Relaxed structures from a DFT study of an O vacancy near the interface of orthorhombic HfO2(100) on amorphous SiO2

They can include metastable forms and reference structures, such as a clean host or a free molecule. Learned potentials proposed many of the starting structures, and made any amorphous part.

A reaction's end (H2Hf50O174Si37), relaxed in r2SCAN:
263
Lattice="11.2608 0 0 0.0512 11.2991 0 0 0 25.829" pbc="T T T"
O 9.634 7.978 0
O 11.149 10.229 0.023
O 6.703 1.077 0.1
O 2.864 6.019 0.147
O 4.921 7.647 0.224
O 9.267 1.893 0.263
O 0.336 6.77 0.312
O 7.227 8.851 0.283
O 4.865 4.157 0.392
O 2.435 10.924 0.377
Hf 2.393 1.841 0.946
Hf 9.064 4.111 0.931
Hf 1.084 4.962 0.952
Hf 3.537 9.309 1.097
Hf 11.241 8.582 1.181
Hf 6.798 10.706 1.243
Hf 5.871 2.793 1.32
Hf 4.606 5.873 1.286
Hf 10.413 0.616 1.425
Hf 8.19 7.381 1.404
O 8.746 10.704 1.739
O 4.221 1.599 1.769
O 10.855 3.683 1.821
O 6.543 6.193 1.864
O 1.842 8.422 1.883
O 0.938 1.089 2.435
O 7.656 3.323 2.388
O 2.005 3.393 2.422
O 5.316 10.05 2.389
O 9.887 7.902 2.549
O 3.189 5.566 2.643
O 8.849 5.586 2.565
O 4.138 7.88 2.649
O 6.46 1.019 2.697
O 10.985 10.193 2.665
O 0.705 6.103 2.938
O 5.276 4.002 3.006
O 7.478 8.613 3.005
O 3.012 10.673 3.003
O 9.751 1.624 3.098
Hf 4.593 0.516 3.593
Hf 0.25 2.843 3.6
Hf 7.02 5.101 3.63
Hf 2.402 7.297 3.61
Hf 9.23 9.659 3.708
Hf 7.907 1.813 4.001
Hf 3.408 4.059 4.003
Hf 10.253 6.279 4.011
Hf 5.627 8.555 3.958
Hf 1.254 10.835 3.966
O 3.465 1.962 4.434
O 10.281 4.217 4.505
O 5.783 6.49 4.471
O 1.234 8.745 4.496
O 8.052 11.056 4.512
O 0.49 1.284 4.992
O 7.252 3.559 5.033
O 9.514 8.078 5.048
O 5.029 10.314 5.002
O 2.72 5.805 5.105
O 1.652 3.538 5.202
O 8.417 5.81 5.199
O 3.91 8.048 5.245
O 10.663 10.337 5.246
O 6.13 1.296 5.278
O 9.102 2.021 5.746
O 4.635 4.248 5.709
O 0.153 6.509 5.724
O 6.902 8.787 5.687
O 2.442 11.042 5.702
Hf 2.275 1.794 6.253
Hf 9.05 4.075 6.278
Hf 4.534 6.322 6.268
Hf 0.053 8.602 6.262
Hf 6.805 10.855 6.26
Hf 10.299 0.627 6.589
Hf 5.818 2.868 6.638
Hf 1.338 5.112 6.647
Hf 8.074 7.404 6.593
Hf 3.616 9.638 6.6
O 4.096 1.728 7.15
O 6.379 6.209 7.106
O 1.887 8.52 7.134
O 8.62 10.773 7.148
O 10.877 3.952 7.15
O 0.807 1.133 7.548
O 9.851 7.931 7.638
O 5.375 10.192 7.622
O 7.593 3.422 7.696
O 3.123 5.64 7.679
O 8.734 5.661 7.823
O 4.234 7.938 7.849
O 10.973 10.179 7.818
O 6.477 1.15 7.914
O 1.968 3.373 7.906
O 0.743 6.231 8.344
O 7.484 8.516 8.344
O 9.722 1.72 8.406
O 5.221 3.941 8.403
O 3.043 10.78 8.352
Hf 4.706 0.637 8.913
Hf 0.172 2.861 8.919
Hf 6.895 5.196 8.888
Hf 2.468 7.401 8.878
Hf 9.171 9.723 8.881
Hf 1.201 10.787 9.143
Hf 10.154 6.41 9.179
Hf 7.882 1.895 9.315
Hf 3.393 4.038 9.326
Hf 5.657 8.654 9.273
O 5.638 6.559 9.682
O 1.163 8.726 9.657
O 10.267 4.325 9.821
O 3.537 1.972 9.929
O 8.117 11.179 9.896
O 0.7 1.243 10.042
O 2.688 5.819 10.247
O 9.537 8.156 10.234
O 5.11 10.424 10.208
O 7.245 3.693 10.393
O 8.355 5.951 10.376
O 10.624 10.408 10.395
O 3.835 8.17 10.537
O 6.117 1.455 10.587
O 1.598 3.531 10.612
O 4.606 4.289 11.036
O 11.236 6.531 11.022
O 6.905 8.873 10.971
O 9.095 2.165 11.07
O 2.267 10.802 11.089
Hf 8.987 4.242 11.444
Hf 4.399 6.379 11.436
Hf 0.092 8.653 11.43
Hf 2.211 1.561 11.475
Hf 6.661 10.902 11.607
Hf 9.899 0.427 11.817
Hf 8.176 7.524 11.835
Hf 1.174 5.209 11.872
Hf 5.852 3.03 12.07
O 6.326 6.294 12.156
O 1.776 8.228 12.312
Hf 3.301 9.481 12.31
O 0.456 1.339 12.538
O 10.779 3.932 12.511
O 8.378 10.899 12.549
O 2.954 5.769 12.826
O 3.472 0.95 12.938
O 9.857 8.114 12.886
O 8.733 5.748 12.952
O 10.954 10.254 12.967
O 6.086 1.244 13.095
O 5.166 10.317 13.063
O 7.432 3.732 13.233
O 4.574 7.683 13.178
O 1.76 3.223 13.286
Si 0.058 2.662 13.363
O 4.448 3.368 13.53
Si 6.056 7.159 13.57
O 7.26 8.186 13.561
O 9.831 1.871 13.716
Si 4.797 0.48 13.753
O 0.743 5.836 13.789
Si 10.299 9.207 14.019
H 9.046 2.26 14.117
Si 7.779 5.103 14.115
O 2.7 9.824 14.212
Si 3.065 3.451 14.333
Si 2.231 6.08 14.323
O 6.449 5.938 14.62
O 0.291 8.674 14.88
H 0.342 2.685 14.983
O 9.151 9.581 15.099
O 2.828 4.822 15.161
O 2.518 7.385 15.215
Si 1.873 8.877 15.205
O 4.778 0.654 15.384
O 8.698 4.921 15.444
O 2.843 2.297 15.465
O 0.415 0.279 15.943
Si 11.233 1.786 16.19
Si 4.109 1.808 16.339
O 9.639 1.852 16.407
O 9.453 7.324 16.411
O 5.082 3.116 16.52
Si 9.149 8.916 16.583
Si 9.395 5.736 16.676
O 1.78 9.494 16.739
O 10.82 5.005 16.976
Si 0.534 10.437 17.146
O 0.723 2.693 17.279
O 7.529 3.026 17.314
O 7.723 9.134 17.362
O 10.376 9.658 17.372
Si 6.06 3.53 17.739
Si 8.809 2.198 17.771
O 3.671 1.387 17.855
Si 11.15 3.851 18.077
O 6.119 5.102 18.148
O 8.652 5.512 18.081
O 0.688 0.081 18.459
O 8.362 0.845 18.508
O 9.829 3.09 18.665
Si 7.063 8.895 18.846
O 5.601 2.674 19.031
Si 7.36 5.783 18.983
O 7.335 7.362 19.23
O 5.459 9.028 19.164
Si 4.255 1.824 19.325
O 0.766 4.367 19.292
O 1.371 6.908 19.673
O 7.79 9.948 19.836
Si 8.488 0.07 19.925
O 0.663 9.376 19.95
Si 0.351 10.941 19.973
O 4.667 0.495 20.119
O 10.069 11.147 20.294
O 3.327 2.668 20.373
O 7.514 5.083 20.424
Si 1.231 5.452 20.364
O 3.132 8.739 20.485
Si 1.597 8.243 20.561
Si 4.741 8.777 20.617
O 2.68 5.103 20.945
O 1.103 0.47 21.08
O 7.897 1.005 21.08
O 5.132 4.352 21.168
O 5.251 7.417 21.333
Si 3.623 3.903 21.422
O 0.206 5.538 21.617
Si 4.718 0.165 21.709
Si 6.62 4.636 21.692
O 5.173 9.912 21.698
O 1.017 7.979 22.056
O 7.274 3.294 22.275
O 3.307 0.377 22.406
Si 7.254 1.695 22.363
Si 1.74 0.666 22.542
O 5.756 1.113 22.502
O 6.513 5.765 22.848
Si 0.44 6.639 22.795
Si 5.481 7.016 22.891
O 3.448 3.672 23.022
O 1.456 2.154 23.112
O 4.084 6.7 23.621
O 10.341 6.758 23.648
O 1.218 10.901 23.633
O 8.108 1.374 23.71
O 6.184 8.216 23.743
O 1.614 6.238 23.81
Si 2.559 2.859 24.118
Si 2.817 6.968 24.636
O 3.341 1.741 24.956
O 2.642 8.493 25.136
Si 7.908 1.91 25.207
Si 10.137 6.432 25.242
Si 5.858 8.681 25.238
Si 1.134 11.073 25.224
O 1.888 3.584 25.466
O 10.634 4.784 25.489
O 7.419 3.413 25.563
O 5.183 10.108 25.606
O 0.581 1.244 25.739
O 8.59 5.886 25.791

A reaction's end (H2Hf50O174Si37), relaxed in r2SCAN:
263
Lattice="11.2608 0 0 0.0512 11.2991 0 0 0 25.829" pbc="T T T"
O 11.158 10.222 0.018
O 6.707 1.071 0.099
O 2.865 6.019 0.111
O 4.922 7.656 0.223
O 9.266 1.887 0.268
O 0.347 6.762 0.289
O 7.23 8.85 0.292
O 4.857 4.147 0.406
O 2.44 10.926 0.383
Hf 2.393 1.836 0.947
Hf 9.067 4.101 0.935
Hf 1.09 4.961 0.958
Hf 3.533 9.304 1.099
Hf 11.24 8.568 1.168
Hf 5.869 2.784 1.326
Hf 4.595 5.878 1.27
Hf 6.794 10.706 1.252
Hf 10.414 0.604 1.427
Hf 8.188 7.365 1.393
O 8.745 10.695 1.743
O 4.217 1.587 1.78
O 10.858 3.678 1.833
O 6.537 6.174 1.86
O 1.839 8.41 1.882
O 0.932 1.077 2.449
O 7.654 3.311 2.396
O 2.002 3.375 2.437
O 5.315 10.041 2.4
O 9.883 7.889 2.537
O 3.175 5.549 2.623
O 8.844 5.573 2.568
O 4.136 7.864 2.649
O 6.455 1.012 2.701
O 10.983 10.178 2.664
O 0.697 6.097 2.938
O 5.271 3.977 3.024
O 7.476 8.589 3.01
O 3.005 10.657 3.018
O 9.748 1.611 3.106
Hf 4.587 0.504 3.601
Hf 0.245 2.827 3.607
Hf 7.011 5.084 3.631
Hf 2.398 7.284 3.61
Hf 9.223 9.643 3.704
Hf 7.902 1.797 4.007
Hf 3.401 4.043 4.001
Hf 10.244 6.265 4.012
Hf 5.622 8.54 3.962
Hf 1.244 10.82 3.973
O 3.45 1.943 4.449
O 10.277 4.2 4.518
O 5.775 6.471 4.476
O 1.227 8.729 4.5
O 8.036 11.037 4.508
O 0.479 1.27 5.02
O 7.247 3.542 5.044
O 9.509 8.059 5.044
O 5.018 10.298 5.01
O 2.714 5.786 5.099
O 1.644 3.522 5.217
O 8.411 5.789 5.204
O 3.902 8.03 5.247
O 10.655 10.322 5.249
O 6.116 1.281 5.28
O 4.621 4.227 5.721
O 0.143 6.488 5.731
O 6.891 8.767 5.692
O 2.422 11.024 5.722
O 9.093 1.997 5.76
Hf 2.262 1.777 6.267
Hf 9.042 4.054 6.284
Hf 4.526 6.3 6.27
Hf 0.044 8.583 6.264
Hf 6.792 10.839 6.263
Hf 10.295 0.607 6.604
Hf 5.806 2.849 6.646
Hf 8.062 7.38 6.592
Hf 3.598 9.614 6.606
Hf 1.325 5.092 6.656
O 6.371 6.177 7.115
O 1.876 8.48 7.135
O 8.619 10.744 7.13
O 4.077 1.71 7.164
O 10.861 3.927 7.177
O 0.803 1.115 7.606
O 9.84 7.908 7.638
O 5.357 10.173 7.625
O 7.582 3.402 7.713
O 3.11 5.614 7.681
O 8.729 5.635 7.835
O 4.221 7.908 7.849
O 10.974 10.159 7.822
O 6.455 1.137 7.91
O 1.946 3.356 7.925
O 7.471 8.484 8.342
O 9.703 1.698 8.43
O 5.213 3.907 8.428
O 0.729 6.207 8.36
O 3.02 10.743 8.374
Hf 4.68 0.616 8.926
Hf 0.161 2.833 8.947
Hf 6.897 5.169 8.905
Hf 2.457 7.371 8.883
Hf 9.153 9.696 8.871
Hf 10.138 6.382 9.19
Hf 1.179 10.782 9.172
Hf 7.855 1.871 9.318
Hf 3.381 4 9.336
Hf 5.642 8.624 9.264
O 5.624 6.52 9.683
O 1.169 8.719 9.668
O 8.039 11.146 9.807
O 3.455 1.925 9.927
O 10.275 4.29 9.867
O 0.582 1.208 10.15
O 9.528 8.125 10.231
O 5.093 10.389 10.206
O 2.676 5.779 10.255
O 7.25 3.68 10.435
O 8.359 5.919 10.394
O 10.599 10.363 10.376
O 3.821 8.129 10.535
O 6.077 1.438 10.58
O 1.567 3.502 10.646
O 11.222 6.499 11.047
O 6.862 8.816 10.962
O 9.056 2.127 11.123
O 4.582 4.236 11.053
O 2.256 10.813 11.144
Hf 4.401 6.343 11.435
Hf 0.08 8.623 11.429
Hf 2.166 1.564 11.528
Hf 9.02 4.21 11.495
Hf 6.672 10.86 11.569
Hf 9.976 0.427 11.795
Hf 8.172 7.513 11.839
Hf 1.167 5.19 11.908
Hf 5.882 3.022 12.074
O 6.322 6.252 12.162
O 1.762 8.205 12.317
Hf 3.304 9.437 12.3
O 8.447 10.709 12.355
O 0.397 1.429 12.698
O 10.762 3.853 12.673
O 2.939 5.801 12.826
O 3.574 1.113 12.908
O 9.853 8.116 12.894
O 8.737 5.746 12.956
O 5.14 10.346 13.037
O 10.99 10.257 12.953
O 6.19 1.222 13.102
O 4.583 7.667 13.178
O 1.909 3.299 13.307
O 7.51 3.692 13.273
Si 0.301 2.769 13.621
O 4.611 3.485 13.599
Si 6.059 7.121 13.575
O 7.252 8.163 13.563
Si 4.844 0.516 13.735
H 8.442 2.066 13.696
O 9.208 1.461 13.765
O 0.76 5.822 13.831
Si 10.293 9.23 14.002
Si 7.82 5.095 14.148
O 2.673 9.869 14.166
Si 2.246 6.141 14.341
H 8.959 0.819 14.446
Si 3.214 3.556 14.37
O 6.464 5.906 14.624
O 0.265 8.697 14.881
O 9.141 9.694 15.053
O 2.929 4.926 15.18
O 2.498 7.467 15.215
Si 1.841 8.96 15.199
O 4.827 0.679 15.368
O 2.954 2.376 15.455
O 8.744 5.003 15.475
O 0.376 0.439 15.87
Si 11.216 2.01 15.852
Si 4.188 1.843 16.341
O 9.637 1.977 16.306
O 9.41 7.454 16.402
O 5.182 3.131 16.533
Si 9.131 9.049 16.562
Si 9.418 5.866 16.691
O 1.739 9.655 16.69
O 0.738 2.904 16.963
O 10.881 5.237 16.992
Si 0.502 10.635 17.083
O 7.697 9.261 17.332
O 10.353 9.82 17.32
O 7.599 3.104 17.39
Si 8.924 2.285 17.73
O 3.721 1.428 17.848
Si 6.12 3.575 17.777
Si 11.261 3.967 17.942
O 8.676 5.603 18.09
O 6.141 5.155 18.169
O 0.667 0.218 18.438
O 8.518 0.925 18.49
O 9.972 3.187 18.574
Si 7.058 8.989 18.825
Si 7.38 5.867 18.985
O 5.632 2.715 19.056
O 0.922 4.4 19.173
O 7.351 7.455 19.194
O 5.456 9.089 19.166
Si 4.284 1.862 19.328
O 1.43 6.943 19.635
O 0.748 9.433 19.849
O 7.782 10.056 19.799
Si 8.554 0.139 19.903
Si 0.388 10.988 19.937
O 4.673 0.521 20.11
Si 1.293 5.474 20.299
O 10.108 11.124 20.322
O 3.355 2.7 20.381
O 7.528 5.184 20.436
Si 1.61 8.282 20.527
O 3.153 8.763 20.54
Si 4.763 8.819 20.628
O 2.724 5.142 20.942
O 1.148 0.48 21.071
O 7.966 1.088 21.053
O 5.165 4.373 21.197
O 5.294 7.457 21.328
Si 3.649 3.934 21.431
O 0.238 5.548 21.538
Si 4.747 0.206 21.702
Si 6.654 4.688 21.699
O 5.208 9.954 21.704
O 0.945 8.015 21.991
Si 7.298 1.751 22.338
O 7.335 3.352 22.268
O 3.344 0.414 22.419
Si 1.769 0.676 22.538
O 5.796 1.174 22.457
Si 0.433 6.648 22.732
O 6.532 5.803 22.867
Si 5.499 7.051 22.888
O 3.45 3.696 23.03
O 1.469 2.159 23.119
O 4.096 6.735 23.607
O 10.344 6.714 23.618
O 1.247 10.909 23.63
O 8.118 1.402 23.702
O 1.622 6.286 23.748
O 6.193 8.25 23.747
Si 2.57 2.869 24.122
Si 2.815 6.985 24.609
O 3.355 1.754 24.967
O 2.642 8.504 25.136
Si 7.908 1.91 25.206
Si 10.145 6.414 25.221
Si 5.861 8.694 25.244
Si 1.143 11.07 25.221
O 1.89 3.583 25.474
O 10.64 4.771 25.495
O 7.416 3.409 25.576
O 5.185 10.116 25.622
O 0.584 1.238 25.745
O 8.596 5.871 25.787
O 9.638 7.961 25.81

A reaction's end (H2Hf50O174Si37), relaxed in r2SCAN:
263
Lattice="11.2608 0 0 0.0512 11.2991 0 0 0 25.829" pbc="T T T"
O 11.146 10.23 0.028
O 6.709 1.065 0.096
O 2.865 6.008 0.181
O 4.918 7.635 0.225
O 9.271 1.886 0.261
O 0.327 6.761 0.326
O 7.225 8.844 0.271
O 4.874 4.153 0.389
O 2.439 10.914 0.385
Hf 2.396 1.841 0.949
Hf 9.062 4.104 0.928
Hf 1.078 4.951 0.948
Hf 3.535 9.288 1.087
Hf 11.239 8.58 1.182
Hf 6.796 10.695 1.242
Hf 5.876 2.786 1.316
Hf 4.613 5.861 1.301
Hf 10.414 0.616 1.431
Hf 8.191 7.381 1.4
O 8.745 10.704 1.74
O 4.221 1.601 1.775
O 10.852 3.673 1.822
O 6.549 6.194 1.864
O 1.838 8.421 1.886
O 0.938 1.093 2.446
O 7.656 3.32 2.385
O 2.007 3.396 2.421
O 5.308 10.054 2.387
O 9.883 7.904 2.548
O 8.851 5.584 2.56
O 4.136 7.883 2.646
O 6.46 1.017 2.699
O 3.202 5.569 2.667
O 10.985 10.194 2.666
O 0.707 6.098 2.94
O 5.277 4.006 2.999
O 7.472 8.624 2.994
O 3.008 10.677 3.02
O 9.75 1.62 3.106
Hf 4.588 0.518 3.594
Hf 0.25 2.846 3.604
Hf 7.021 5.102 3.628
Hf 2.401 7.3 3.612
Hf 9.226 9.664 3.706
Hf 7.905 1.812 4.004
Hf 3.41 4.061 4.012
Hf 10.253 6.28 4.007
Hf 5.622 8.562 3.956
Hf 1.25 10.84 3.973
O 3.467 1.962 4.449
O 10.276 4.217 4.501
O 5.784 6.497 4.466
O 1.226 8.75 4.493
O 8.045 11.057 4.517
O 0.487 1.293 5.011
O 7.251 3.56 5.03
O 9.509 8.081 5.042
O 5.026 10.322 5.008
O 2.717 5.81 5.113
O 1.653 3.543 5.203
O 8.415 5.811 5.192
O 3.906 8.058 5.238
O 10.654 10.345 5.245
O 6.126 1.3 5.29
O 4.637 4.252 5.711
O 0.148 6.512 5.721
O 6.894 8.795 5.684
O 2.431 11.05 5.718
O 9.099 2.022 5.75
Hf 2.27 1.803 6.264
Hf 9.045 4.079 6.274
Hf 4.533 6.332 6.264
Hf 0.05 8.607 6.254
Hf 6.801 10.862 6.267
Hf 10.301 0.636 6.598
Hf 5.815 2.873 6.647
Hf 1.34 5.122 6.647
Hf 8.064 7.405 6.583
Hf 3.618 9.649 6.6
O 10.876 3.955 7.138
O 6.371 6.207 7.099
O 1.891 8.52 7.115
O 4.085 1.742 7.182
O 8.616 10.79 7.158
O 0.809 1.14 7.581
O 9.844 7.935 7.627
O 5.37 10.212 7.635
O 7.589 3.431 7.689
O 3.129 5.644 7.68
O 8.713 5.676 7.815
O 4.245 7.951 7.835
O 10.977 10.179 7.802
O 6.479 1.156 7.935
O 1.961 3.382 7.908
O 0.742 6.236 8.338
O 7.477 8.533 8.327
O 9.72 1.734 8.414
O 5.218 3.932 8.414
O 3.042 10.783 8.373
Hf 4.697 0.657 8.943
Hf 0.147 2.896 8.924
Hf 6.893 5.205 8.896
Hf 2.476 7.424 8.856
Hf 9.169 9.707 8.86
Hf 1.194 10.81 9.14
Hf 10.142 6.398 9.169
Hf 7.879 1.929 9.321
Hf 3.386 4.04 9.332
Hf 5.656 8.684 9.276
O 1.182 8.746 9.635
O 5.653 6.591 9.671
O 10.192 4.327 9.756
O 3.506 1.95 10.028
O 8.212 11.215 9.951
O 0.607 1.256 10.098
O 2.706 5.848 10.23
O 9.528 8.148 10.224
O 5.113 10.445 10.228
O 10.637 10.358 10.34
O 7.234 3.702 10.371
O 8.352 5.952 10.405
O 3.837 8.205 10.511
O 6.133 1.452 10.57
O 1.625 3.554 10.594
O 4.612 4.343 11.017
O 11.26 6.569 10.973
O 6.949 8.921 10.953
O 9.06 2.196 11.132
O 2.172 10.819 11.111
Hf 4.413 6.43 11.42
Hf 0.108 8.65 11.407
Hf 2.098 1.567 11.528
Hf 8.961 4.252 11.499
Hf 6.675 10.925 11.633
Hf 9.882 0.401 11.669
Hf 1.238 5.291 11.806
Hf 8.184 7.54 11.839
Hf 5.798 3.037 12.034
O 6.329 6.398 12.139
O 10.893 4.047 12.225
O 1.793 8.217 12.295
Hf 3.284 9.522 12.341
O 0.184 1.473 12.609
O 8.388 11.031 12.597
O 3.019 5.769 12.833
O 9.874 8.121 12.88
O 10.941 10.271 12.928
O 3.366 0.843 12.966
O 8.711 5.757 13.008
O 6.009 1.259 13.067
O 4.556 7.764 13.142
O 5.171 10.32 13.062
O 7.252 3.84 13.191
Si 11.257 2.907 13.331
O 1.697 3.23 13.33
O 4.344 3.293 13.467
O 7.262 8.266 13.549
Si 6.039 7.259 13.554
Si 4.75 0.473 13.747
O 0.778 5.822 13.752
O 9.767 3.001 13.994
Si 10.329 9.217 14.01
Si 7.684 5.141 14.13
Si 2.261 6.053 14.308
O 2.715 9.797 14.254
Si 3.027 3.419 14.356
O 6.368 6.029 14.6
H 9.454 2.507 14.765
H 0.465 2.251 14.93
O 0.325 8.667 14.854
O 9.205 9.56 15.131
O 2.823 4.794 15.17
O 2.553 7.344 15.207
Si 1.898 8.825 15.23
O 4.774 0.632 15.377
O 2.846 2.271 15.494
O 8.501 4.952 15.519
O 0.483 0.113 16.039
Si 0.091 1.645 16.214
Si 4.129 1.784 16.344
O 9.717 1.713 16.375
O 9.485 7.265 16.405
O 5.106 3.09 16.508
Si 9.185 8.853 16.599
Si 9.369 5.68 16.68
O 1.812 9.333 16.801
O 10.771 4.861 16.876
O 7.565 2.924 17.24
Si 0.583 10.288 17.231
O 0.754 2.602 17.323
O 7.754 9.072 17.375
O 10.409 9.541 17.44
Si 8.835 2.084 17.713
Si 6.122 3.473 17.709
O 3.713 1.351 17.859
Si 11.131 3.772 18.039
O 6.212 5.041 18.122
O 8.744 5.488 18.153
O 8.347 0.756 18.469
O 0.824 11.235 18.531
O 9.824 2.986 18.626
Si 7.083 8.846 18.858
O 5.654 2.636 19.014
Si 7.411 5.735 19.005
O 5.477 8.993 19.164
Si 4.305 1.793 19.322
O 0.691 4.375 19.255
O 7.338 7.312 19.251
O 1.345 6.888 19.685
Si 8.477 0.039 19.916
O 7.809 9.899 19.854
Si 0.345 10.892 20.038
O 4.716 0.473 20.129
O 0.575 9.317 20.122
Si 1.194 5.42 20.348
O 10.064 11.179 20.288
O 3.36 2.633 20.357
O 7.532 5.04 20.449
O 3.12 8.731 20.43
Si 1.602 8.2 20.599
Si 4.729 8.746 20.602
O 2.647 5.045 20.908
O 1.091 0.461 21.113
O 7.871 0.993 21.052
O 5.121 4.357 21.14
O 5.209 7.382 21.332
Si 3.62 3.878 21.401
O 0.199 5.494 21.628
Si 4.726 0.13 21.718
Si 6.604 4.61 21.697
O 5.146 9.869 21.699
O 1.138 7.882 22.12
O 7.225 3.257 22.291
O 3.313 0.371 22.401
Si 7.251 1.659 22.364
O 5.772 1.042 22.537
Si 1.749 0.657 22.561
O 6.492 5.741 22.85
Si 0.469 6.568 22.822
Si 5.457 6.99 22.891
O 3.458 3.652 23.005
O 1.463 2.145 23.128
O 4.066 6.668 23.63
O 1.233 10.888 23.648
O 8.128 1.358 23.703
O 10.36 6.744 23.651
O 6.165 8.192 23.737
O 1.61 6.135 23.866
Si 2.574 2.855 24.119
Si 2.807 6.929 24.652
O 3.355 1.738 24.963
O 2.625 8.461 25.136
Si 7.915 1.897 25.2
Si 10.137 6.426 25.244
Si 5.852 8.667 25.233
Si 1.137 11.067 25.236
O 1.899 3.577 25.467
O 10.632 4.774 25.489
O 7.424 3.4 25.556
O 5.176 10.093 25.601
O 0.589 1.241 25.748
O 8.59 5.882 25.79
O 9.635 7.976 25.823
